DFT results

HfS6TaZr [P312] by DFT-PBEsol -> density of states within about 0.4 eV of the Fermi level 0.388 states/eV per atom
Ni2TeY5 [Fmmm], Te_i^× defect, calculated in a cell of 32 atoms by DFT-HSE06 -> density of states within about 0.4 eV of the Fermi level 0.624 states/eV per atom
Au6Ag2Zn3 [C2/m], Mg substituting for Ag, 1 in 6 by DFT-PBEsol -> density of states within about 0.4 eV of the Fermi level 0.260 states/eV per atom
ZrTiTe4 [P2/m], Ca substituting for Ti, 1 in 4 by r²SCAN+rVV10 -> density of states within about 0.4 eV of the Fermi level 0.290 states/eV per atom